At the PBEsol level, the (110) surface of VCrFe2 (F-43m) (4.0 Å film) shows an average nearest-neighbor distance ⟨dNN⟩ of 2.241 Å, a film thickness (nucleus to nucleus) of 2.022 Å and a min. internuclear distance of 2.167 Å.
According to r²SCAN, Ni substituting for Ag in Ag2Zn7 (P-31m) (1 in 6) has a ΔE_sub of -0.37 eV.
According to v2-sregTM, fluorite-type CoSi2 (Fm-3m) has an average DOS within approximately ±0.4 eV of the Fermi level of 0.364 states/eV per atom.
At the r²SCAN+rVV10 level, orthorhombic TlO4Cl (001) (11.2 Å thick film) shows a surface formation energy of 0.21 J/m².
At the WC level, ordered AlP0.125As0.375Sb0.5 (R3m) (remark: doubtful: it includes the strain energy of another functional's geometry) shows a heat of formation of -0.27 eV atom⁻¹.
According to mBEEF, CuAl2-type Ta2Ni (100) (9.2 Å thick film) (remark: doubtful: it includes the strain energy of another functional's geometry) has a surface formation energy of 2.80 J/m².
At the r²SCAN level, the (010) surface of Hg5SeTe4 (Cm) (4.6 Å film) shows an average nearest-neighbor distance ⟨dNN⟩ of 2.715 Å, a film thickness (nucleus to nucleus) of 2.918 Å and a min. internuclear distance of 2.592 Å.
According to r²SCAN, the (10-10) surface of Y3PtZn2 (P-3m1) (8.5 Å film) has a workfunction of 3.48 eV.
At the mBEEF level, intermetallic Ni6AuIn3Sn2 (Pmm2) shows an average DOS within approximately ±0.4 eV of the Fermi level of 0.597 states/eV per atom.
At the r²SCAN level, Cu3Ag2Zn (Cmmm) shows a heat of formation of 0.05 eV atom⁻¹.
According to r²SCAN, ordered Ta0.5Nb0.5Ge2 (C2/m) has a unit cell dimension a of 9.134 Å, a lattice parameter b of 3.379 Å and a c-axis lattice parameter of 6.771 Å.
According to MACE-MPA-0 (machine-learned potential), intermetallic MgIn6Sn2 (P-3m1) has a volume per atom of 26.9 Å³ per atom.
At the PBEsol level, intermetallic LaPd5Al2 (I4/mmm) shows a heat of formation of -0.89 eV atom⁻¹.
According to HISS, Ta on the Sb site (Ta_{Sb}) (6-fold site) in Sb4Te3 (R-3m) (1 out of 16) (remark: doubtful: the moment doesn't fit the electron count, so bands are partly filled on this k-mesh) has a calculated ε(lowest unoccupied) − ε(highest occupied) of 0.000 eV, a net spin magnetic moment per cell of 2.5 μ_B and a maximum site-projected spin moment of 1.552 μ_B.
According to TPSS, ordered Na0.5Li0.5BeAs (11-20) (P-3m1) (3.8 Å thick film) (remark: doubtful: it includes the strain energy of another functional's geometry) has a surface formation energy of 0.53 J/m².
At the rVV10 level, ordered In0.5Ga0.5Se (Pmm2) (remark: without LO-TO splitting) shows a highest optical phonon frequency at Γ of 265 cm-1.